| compound | space group | theory | remark | energy of mixing from Cu2NiSiO5 and Cu2NiGeO5 in the C2/m structure [meV/atom] |
|---|---|---|---|---|
| Cu4Ni2SiGeO10 | Cm | LDA | doubtful: it includes the strain energy of another functional's geometry | 1.505 |